| formula | space group | case | theory | remark | result | experiment |
|---|---|---|---|---|---|---|
| CeNbSi | P4/nmm, no. 129 | - | r2SCAN meta-GGA | - | computed band-gap energy 0.00 eV | - |
| Ba–O in 10 nm of Ga17In19N36 | - | - | HSE06 configuration-coordinate curves | - | barrier to non-radiative electron capture 0.0853 eV | - |
| NdNiSb | P6₃mc, no. 186 | - | r2SCAN meta-GGA | - | formation energy -0.92 eV atom⁻¹ | - |
| AlSbO₄ | I4₁md, no. 109 | - | r2SCAN meta-GGA | - | EST(h⁺) 0.32 eV; depth of the hole polaron level 1.44 eV | - |
| delafossite AgScO2 | R-3m | (01-12) surface | r2SCAN meta-GGA | - | semi-local DFT ionization potential (IP) 5.57 eV; electron affinity at the semilocal level 3.02 eV | - |
| Mg3NF3 | Pm-3m | - | r2SCAN meta-GGA | - | computed band-gap energy 4.42 eV | - |
| KCuH2 | I-42d | - | a search for surface states (r2SCAN) | - | computed band gap narrowing due to unoccupied surface states 0.52 eV; computed band gap narrowing due to occupied surface states 0.00 eV; computed portion of the bandgap spanned by surface states 0.52 eV | - |
| Ga₂Al₃Ge₃Te₄ | Pmn2₁, no. 31 | - | r2SCAN+rVV10 | - | E_exf per unit area 16.8 meV/Å^2 | - |
| Hg₂P₂Se₆ | C2/c, no. 15 | - | HSE06+D3 | - | formation energy -0.20 eV atom⁻¹ | - |
| AlWReO8 | P3m1 | - | r2SCAN meta-GGA | - | mean atomic volume 14.8 Å^3/atom | - |
| HO–Si–NH–Si–H dimers | - | - | VASP (PBE, initial state) | - | ΔBE(Si 2p, right atom) 0.26 eV | - |
| Ir₂ZnB | P6₃/mmc, no. 194 | - | r2SCAN meta-GGA | - | computed band-gap energy 0.00 eV | - |
| PdAuSn₂ | Pnnm, no. 58 | - | r2SCAN meta-GGA | - | computed band-gap energy 0.00 eV | - |
| CuGaS2 with 45% CuGaSe2, doped with 10^16 cm⁻³ Zn, grown at 950 °C with anion share 1 and copper share 1 | - | - | VASP (PBEsol with hybrid band edges) | - | supersaturation of the dopant -1.41 eV | - |
| LiMo₄B₄ | P-4m2, no. 115 | - | r2SCAN+rVV10 | the magnetic order is undecided | maximum local moment m_max 0.15 Bohr magnetons; net magnetization 0.00 T; absolute spin polarisation at the Fermi level 0.0 %; lowest energy among non-FM spin configurations, referenced to FM -3 meV per magnetic atom | - |
| CaCo₂Al₄Si₃ | P-3m1, no. 164 | - | r2SCAN meta-GGA | - | crystal density 3.51 g/cm³; energy relative to competing phases 45 meV/atom; cohesive energy of the solid 4.37 eV atom⁻¹; electronic density of states at the Fermi level N(EF) 0.29 per eV per atom | - |
| V3PN | Cmcm | (130) surface | PET-MAD | - | E_ads(N₂, molecular) (MLIP energies and geometries) -0.55 eV | - |
| TiC/1.8 nm HfO₂/0.7 nm SiO₂ gate stack (oxygen plane: 3 N, contact plane: 4 Al, 2nd plane: 2 B) | - | - | PBEsol rigid separation | - | interfacial separation energy 5.82 J/m² | - |
| Rh on 1-plane BeSe on Si(110) | - | - | Our DFT code (PBE) | - | n-type Schottky barrier height 1.12 eV; interfacial separation energy 1.50 J/m²; index of interface behavior S 0.25 | - |
| Zr3Al | Pm-3m | - | r2SCAN meta-GGA | - | crystal density 5.95 g/cm³; energy relative to competing phases -11 meV/atom; cohesive energy of the solid 5.47 eV atom⁻¹; electronic density of states at the Fermi level N(EF) 0.68 per eV per atom | density = 5.971 g/cm³ (X-ray density) |
| Mg₃ZnO₄ | Pm-3m, no. 221 | - | an optimally tuned hybrid (PBE-based, with a spin-orbit correction) | - | computed difference between the minimum direct gap and the fundamental gap with the optimally tuned hybrid functional 1.04 eV | - |
| Cs2Zn5O6 | P-4m2 | (101) surface | r2SCAN+rVV10 | may be polar | surface energy 0.67 J/m² | - |
| MgMo₂O₇ | P2₁/c, no. 14 | - | r2SCAN meta-GGA | - | formation energy -2.32 eV atom⁻¹ | - |
| Cs₂Pt₃CdTl₄ | P6/mmm, no. 191 | - | r2SCAN meta-GGA | - | mean atomic volume 39.4 Å^3/atom | - |
| alpha-Sn | Fd-3m | (211) surface | DFT (PBE) | - | WF 4.03 eV | Sn (A5, I41/amd): work function = 4.31 eV (photoelectric) |
| Ag₂HfBr₆ | R-3, no. 148 | - | r2SCAN+D4 | - | crystal density 5.58 g/cm³; energy relative to competing phases 3 meV/atom | - |
| AuOF | C2/c, no. 15 | - | r2SCAN+D4 | - | mean atomic volume 14.5 Å^3/atom | - |
| Si: the Si(001) surface with 2 Cl and 2 H added, structure 5984ec | - | - | Our DFT code (PBEsol) | - | ΔE vs. initial structure 0.03 eV | - |
| Ta₂RuPtSn₂ | P-4m2, no. 115 | - | DFT (PBE) | - | formation energy -0.37 eV atom⁻¹ | - |
| Zn₂AlAsO₆ | R3, no. 146 | - | r2SCAN meta-GGA | - | total magnetic moment per atom 0.00 μB per atom | - |
| (Me2N)2SiH2 (T = 100 °C) | - | - | PySCF (B3LYP, small basis) | - | saddle-point energy on oxide 0.39 eV; energy change for the reaction on oxide -0.64 eV; log10 of the exposure required to coat the hole, in Pa·s 8.32; log₁₀(fraction of the slower surface coated) -8.79 | - |
| BN: monolayer hexagonal BN with 1 Al and 4 C added, and 1 B removed, structure 5bf6a1 | - | - | Our DFT code (PBEsol) | - | ΔE vs. initial structure -6.73 eV | - |